First-principles data

formula  symmetry  case  theory  mean outward NN displacement Δr around the defect [Å]  maximum displacement of a host atom from its unrelaxed position [Å]
ditungsten boride  I4/mcm  neutral missing W atom, periodic cell with 24 atoms  DFT-r2SCAN  -0.036  0.109
CsCl-type TiFe  -  neutral missing Ti atom, periodic cell with 32 atoms  DFT-PBEsol  0.036  0.099
LuTiSi  P4/nmm  neutral Si-on-Ti antisite, 24-atom cell  DFT-r2SCAN  -0.044  0.174
Hf3SSe5  Cm  neutral Se vacancy (site 2 of 5), 27-atom cell  PBE+D3(BJ)  0.289  0.293
MnLiKO₂  C2/m  neutral missing O atom (5-fold site), periodic cell with 30 atoms  DFT (LDA)  0.032  0.157
ReSTe  I4̄m2  neutral Re-on-S antisite defect, periodic cell with 24 atoms  DFT-r2SCAN  -0.057  0.100
Si2CN4  Aea2  neutral Si vacancy, 28-atom cell  DFT-PBE  0.217  1.127
NiVSi  F4̄3m  neutral Ni-on-vanadium antisite defect, periodic cell with 24 atoms  DFT-PBE  0.098  0.098
Al₅NbTi₂  Pmm2  neutral Nb-on-Al antisite defect (site 2 of 5), periodic cell with 32 atoms  DFT-PBEsol  -0.006  0.059
B2NP  R3m  neutral B vacancy (next to 3 N and 1 P), 28-atom cell  DFT-r2SCAN  0.238  0.396
Al₆C₃N₂  R3̄m  neutral N-on-Al antisite defect (next to 1 C and 3 N), periodic cell with 33 atoms  DFT-PBE  0.231  0.436
Ga₅PAs₄  Cm  neutral missing As atom (site 1 of 4), periodic cell with 30 atoms  DFT-r2SCAN  -0.205  0.723
Sn₂SiGe₃  P3m1  neutral Sn-on-Si antisite defect (next to 4 Sn), periodic cell with 36 atoms  DFT-PBEsol  0.165  0.168
SnSi4C3Ge2  P3m1  neutral Si vacancy (site 3 of 4), 30-atom cell  DFT-r2SCAN  0.612  0.760
NbW2MoSe8  Pmm2  neutral Se vacancy (site 1 of 4), 24-atom cell  PBE+D3(BJ)  -0.067  0.094
AuCoZr₄  I422  neutral Zr-on-Co antisite defect, periodic cell with 24 atoms  DFT-PBE  0.132  0.151
IrPt  R-3m  neutral Pt vacancy, 32-atom cell  DFT (LDA)  -0.056  0.100
In₂GeSiO₇  Cm  neutral missing O atom (site 4 of 5), periodic cell with 33 atoms  DFT-PBEsol  -0.141  0.192
tungsten digermanide  I4/mmm  neutral missing Ge atom, periodic cell with 48 atoms  DFT-PBEsol  -0.070  0.377
Co3NiB2  Cmmm  neutral B vacancy, 36-atom cell  DFT-PBEsol  -0.012  0.037
Al₁₂MoWTi₂  I4/mmm  neutral missing Al atom (next to 8 Al and 4 Ti), periodic cell with 32 atoms  DFT-PBEsol  -0.017  0.042
Ta₂LuYO₈  C2  neutral Lu-on-Ta antisite defect (site 1 of 2), periodic cell with 24 atoms  DFT-PBE  0.225  0.267
VTi₂HfO₈  Cmmm  neutral missing O atom (next to 1 Hf and 2 Ti), periodic cell with 24 atoms  DFT (LDA)  0.298  0.419
Sr₂SeS  P4/nmm  neutral missing Sr atom (next to 1 S and 5 Se), periodic cell with 32 atoms  DFT-PBE  0.032  0.106
InAlSe2  Cm  neutral Al-on-In antisite (site 1 of 3), 36-atom cell  PBE+D3(BJ)  -0.161  0.257
Sn₃Ge₃N₈  R3  neutral missing N atom (next to 3 Sn), periodic cell with 28 atoms  DFT-PBE  -0.195  0.198
Al₆Ga  C2/m  neutral missing Al atom (next to 12 Al), periodic cell with 35 atoms  DFT-PBEsol  -0.048  0.058
MoWSe₄  P6̄m2  neutral Se-on-W antisite defect, periodic cell with 24 atoms  r2SCAN+D3(BJ)  0.085  0.149
AlGaCu  F4̄3m  neutral missing Ga atom, periodic cell with 24 atoms  DFT-r2SCAN  0.018  0.018
SnTiS₄  I4̄  neutral Ti-on-Sn antisite defect, periodic cell with 30 atoms  DFT (LDA)  -0.155  0.156
quartz (silica)  P3₁21  neutral missing O atom, periodic cell with 27 atoms  DFT-PBEsol  -0.323  0.681
TiHf₂CN₂  P3m1  neutral missing Hf atom (next to 3 C and 3 N), periodic cell with 24 atoms  DFT-PBE  0.085  0.110